First-principles data

According to HSE06, with the vacuum from r2SCAN+rVV10, Al4GeAs2I2(010) surface [C2221, no. 20] has an ionisation energy by HSE06 of 4.97 eV and an electron affinity by HSE06 of 2.93 eV. According to HSE06, with the vacuum from r2SCAN+rVV10, YBiO2Cl2(001) surface [Imma, no. 74] has an ionisation energy by HSE06 of 7.94 eV and an electron affinity by HSE06 of 3.04 eV.